DFT results

Calculations on the point defect Ga_{Sn} (site 2 of 4) in Sn4Si3Ge5 (Cm, #8) (12.5% Ga substitution) with PBEsol yield a density of states within about 0.4 eV of the Fermi energy of 0.136 states/eV per atom.
With r2SCAN, we obtain for the point defect Cu_{Co} in Hf2MnCo3 (R-3m, #166) (1 in every 12 substituted) an a-axis lattice constant of 4.954 Å, a lattice constant c of 11.91 Å, a ⟨d⟩ from the doped site to its 6 NNs of 2.488 Å and a change in average atomic volume of 0.376 %.
With optB86b-vdW, we obtain for Bi substituting for Te (site 3 of 8) in HfZr2PtTe8 (P3m1) (1 in 32) (remark: doubtful) a density of states within about 0.4 eV of the Fermi energy of 0.309 states/eV per atom.
With SevenNet-l3i5 (machine-learned potential), we obtain for RuPt5 (P4/mmm, #123) a second-order elastic constant C44 of 60.44 GPa, a Poisson's ratio νH in the Hill approximation of 0.392, an aggregate compressional wave velocity VP of 4.074 km/s, a shear sound speed (polycrystalline) of 1.720 km/s and a ΘD (elastic) of 232.3 K.